Computed values

## BaAl₂Ge₂O₈ (space group P3̄)
r²SCAN results
mass density: 3.794 g/cm^3
average nearest-neighbor distance: 1.810 Å
cell parameter a: 5.407 Å
cell length c: 8.030 Å
Ba-site bond length averaged over the 6 nearest neighbours: 2.781 Å

## Pb₄PtS₄Se (space group R3̄m)
GGA-PBEsol results
mass density: 8.670 g/cm^3
average nearest-neighbor distance: 2.816 Å
cell parameter a: 4.058 Å
cell length c: 49.60 Å
Pt-site bond length averaged over the 6 nearest neighbours: 2.538 Å

## AlHfTaO₆ (space group P4₂nm)
r²SCAN results
mass density: 8.080 g/cm^3
average nearest-neighbor distance: 1.947 Å
cell parameter a: 4.659 Å
cell length c: 9.133 Å
Al-site bond length averaged over the 6 nearest neighbours: 1.931 Å

## Mg₃Hg₂Se₅ (space group R3m)
r²SCAN results
mass density: 5.235 g/cm^3
average nearest-neighbor distance: 2.598 Å
cell parameter a: 4.284 Å
cell length c: 52.03 Å
Mg-site bond length averaged over the 4 nearest neighbours: 2.588 Å

## HfTaGe (space group Fmmm)
r²SCAN results
mass density: 13.44 g/cm^3
average nearest-neighbor distance: 2.707 Å
cell parameter a: 5.278 Å
unit cell dimension b: 8.867 Å
cell length c: 9.126 Å
Ge-site bond length averaged over the 10 nearest neighbours: 2.720 Å

## Li₂AcGaSe₃S (space group Cm)
r²SCAN results
mass density: 5.161 g/cm^3
average nearest-neighbor distance: 2.484 Å
cell parameter a: 7.882 Å
unit cell dimension b: 9.821 Å
cell length c: 6.219 Å
conventional unit cell angle β: 129.2 deg

## MgCdZn₂ (space group Cmmm)
r²SCAN results
mass density: 6.228 g/cm^3
average nearest-neighbor distance: 2.890 Å
cell parameter a: 5.780 Å
unit cell dimension b: 8.088 Å
cell length c: 3.052 Å
Cd-site bond length averaged over the 12 nearest neighbours: 2.934 Å

## KNa3O2 (space group P-4m2)
r²SCAN results
mass density: 2.442 g/cm^3
average nearest-neighbor distance: 2.469 Å
cell parameter a: 4.069 Å
cell length c: 5.753 Å
O-site bond length averaged over the 8 nearest neighbours: 2.493 Å

## MgPtCuSn (space group F4̄3m)
r²SCAN results
mass density: 10.19 g/cm^3
average nearest-neighbor distance: 2.770 Å
cell parameter a: 6.397 Å
Sn-site bond length averaged over the 8 nearest neighbours: 2.770 Å

## NbMoSiGe (space group Pmm2)
GGA-PBEsol results
mass density: 7.692 g/cm^3
average nearest-neighbor distance: 2.568 Å
cell parameter a: 3.034 Å
unit cell dimension b: 7.613 Å
cell length c: 5.414 Å
Nb-site bond length averaged over the 12 nearest neighbours: 2.872 Å

## Pb₃MgS₃Se (space group R3m)
HSE results
mass density: 6.839 g/cm^3
average nearest-neighbor distance: 2.884 Å
cell parameter a: 4.106 Å
cell length c: 40.95 Å
Mg-site bond length averaged over the 6 nearest neighbours: 2.731 Å

## SrCaF₄ (space group I4₁/amd)
GGA-PBEsol results
mass density: 3.868 g/cm^3
average nearest-neighbor distance: 2.393 Å
cell parameter a: 5.602 Å
cell length c: 11.15 Å
Ca-site bond length averaged over the 4 nearest neighbours: 2.379 Å

## B₂NAs (space group Pmn2₁)
r²SCAN results
mass density: 4.808 g/cm^3
average nearest-neighbor distance: 1.704 Å
cell parameter a: 2.989 Å
unit cell dimension b: 5.223 Å
cell length c: 4.890 Å
average bond length from As to its 4 closest atoms: 1.990 Å

## BaCu2SiS3Se (space group P1)
r²SCAN results
mass density: 4.212 g/cm^3
average nearest-neighbor distance: 2.317 Å
cell parameter a: 6.057 Å
unit cell dimension b: 6.140 Å
cell length c: 6.444 Å
Si-site bond length averaged over the 4 nearest neighbours: 2.177 Å

## Al3BP4 (space group P-4m2)
r²SCAN results
mass density: 2.466 g/cm^3
average nearest-neighbor distance: 2.252 Å
cell parameter a: 3.671 Å
cell length c: 10.77 Å
Al-site bond length averaged over the 4 nearest neighbours: 2.332 Å

## Sn₃MnO (space group Pm3̄m)
r²SCAN results
mass density: 6.752 g/cm^3
average nearest-neighbor distance: 2.554 Å
cell parameter a: 4.718 Å
Sn-site bond length averaged over the 2 nearest neighbours: 2.359 Å